With HSE06, we obtain for Ca<sub>3</sub>Se<sub>2</sub>S in Cc, no. 9 a computed band gap of 4.1 eV.
Calculations on AcMgPb in I4/mmm, no. 139 with PBEsol yield a magnetic moment of 0.0 μB/atom.
With Boltzmann equation in the hybrid HSE06, we obtain for Ba<sub>2</sub>Cu<sub>3</sub>O<sub>5</sub> in Cmmm, no. 65 a share of the lattice thermal conductivity that is tunnelling between modes at 300 K by the Boltzmann equation in HSE06 of 8.37 % and a mean width of the phonons, as a share of their frequency, at 300 K by the Boltzmann equation in HSE06 of 2.74 %.
With r²SCAN+U, we obtain for NaV<sub>2</sub>O<sub>4</sub> in C2/c, no. 15 a computed band gap of 0.5 eV.
With r2SCAN, we obtain for Zr<sub>3</sub>GaC<sub>2</sub> in P6<sub>3</sub>/mmc, no. 194 a density of 6.46 g/cm³, an energy above competing phases of 0 meV/atom, a cohesive energy of 6.77 eV/atom and a states at Fermi level of 0.24 per eV per atom.
Calculations on HgGa<sub>4</sub>Sb<sub>4</sub>Te in R3m, no. 160 with r2SCAN yield a shear modulus of 29 GPa and a Young's modulus of 73 GPa.
Calculations on SnSeS in P2<sub>1</sub>/c, no. 14 with r²SCAN+rVV10 yield a volume of 29 Å³/atom.
Calculations on a GaSb<sub>2</sub>Te(001) slab in P4/mmm, no. 123 with r²SCAN+rVV10 yield a work function of 4.5 eV.
With r²SCAN+rVV10, we obtain for IST (In<sub>3</sub>SbTe<sub>2</sub>) in I4/mmm, no. 139 a computed band gap of 0.0 eV.
Calculations on AgCuCdSiSe<sub>4</sub> in Pc, no. 7 (temperature: 300) with r2SCAN yield a lattice thermal conductivity along c at 300 K by the Boltzmann equation in r2SCAN of 1.13 W/(m K).
With r²SCAN+rVV10, we obtain for Ba<sub>3</sub>AlAs<sub>3</sub> in Cmce, no. 64 a shear modulus of 20 GPa and a Young's modulus of 52 GPa.
Calculations on Cd<sub>2</sub>ZnTe<sub>2</sub>Se in I-4m2, no. 119 with HSE06 yield a computed least direct gap of 1.54 eV.
Calculations on ilmenite-type lithium metaarsenate in R-3, no. 148 with r²SCAN+rVV10 yield a lattice thermal conductivity along a at 300 K by the Boltzmann equation in r2SCAN of 29.26 W/(m K), a lattice thermal conductivity along b at 300 K by the Boltzmann equation in r2SCAN of 29.26 W/(m K), a lattice thermal conductivity along c at 300 K by the Boltzmann equation in r2SCAN of 8.15 W/(m K), a free path beyond which half of the heat is carried at 300 K by the Boltzmann equation in r2SCAN of 55.8 nm, a mean lattice thermal conductivity with one isotope of each element at 300 K by the Boltzmann equation in r2SCAN of 22.34 W/(m K) and a share of the heat-carrying phonons' scattering that is by four-phonon collisions at 300 K by the Boltzmann equation in r2SCAN of 6.3 %.
Calculations on MnFe in Pm-3m, no. 221 with time-dependent r²SCAN yield a main peak of electron energy loss by TDDFT of 23.0 eV.
With HSE06, we obtain for Ag<sub>2</sub>SnTe<sub>2</sub>Se in Cmc2<sub>1</sub>, no. 36 a computed band gap of 0.5 eV.
Calculations on LuMoO<sub>4</sub> in C2/c, no. 15 with r²SCAN+rVV10 yield a largest atomic moment of 0.45 μB, a magnetisation of 0.00 T and a lead of parallel spins over the best other order of -2 meV per magnetic atom.
With r²SCAN+U, we obtain for Ba2Co(SO3)3 in P-1 a bulk modulus of 41 GPa.
Calculations on ScBe<sub>13</sub> in Fm-3c, no. 226 with r2SCAN yield a density of 2.13 g/cm³, an energy above competing phases of -26 meV/atom, a cohesive energy of 3.99 eV/atom and a states at Fermi level of 0.20 per eV per atom. As measured, it has a density of 2.088 g/cm³ (X-ray density).
With r2SCAN, we obtain for Sr<sub>2</sub>Al<sub>3</sub>Ge in P-6m2, no. 187 a volume of 27 Å³/atom.
With r2SCAN, we obtain for Ag<sub>3</sub>ZrTe<sub>4</sub> in P-43m, no. 215 (remark: without scattering by electrons; metallic, and in good metals electrons carry most of the heat; the lattice part leaves out scattering by electrons, so may be too high) a lattice thermal conductivity along a at 300 K by the Boltzmann equation in r2SCAN of 1.15 W/(m K), a lattice thermal conductivity along b at 300 K by the Boltzmann equation in r2SCAN of 1.15 W/(m K), a lattice thermal conductivity along c at 300 K by the Boltzmann equation in r2SCAN of 1.15 W/(m K), a mean lattice thermal conductivity with one isotope of each element at 300 K by the Boltzmann equation in r2SCAN of 1.16 W/(m K) and a lattice thermal conductivity in r2SCAN at 300 K in the best direction of 1.15 W/(m K).
Calculations on Cd2Zn2TeSe3 in C2 with r²SCAN+rVV10 yield a volume of 27 Å³/atom.
With r2SCAN, we obtain for Sr5Ir6O18 in Im-3 a volume of 14 Å³/atom.
Calculations on Mn2Fe5Al in R-3m with r2SCAN yield a density of 6.87 g/cm³, an energy above competing phases of 148 meV/atom, a cohesive energy of 4.13 eV/atom and a states at Fermi level of 0.80 per eV per atom.
With r²SCAN, at 300 K with vibrations, we obtain for NiMnFeS4 in Imma a volume at 300 K with vibrations by r2SCAN of 17.20 Å³ per atom.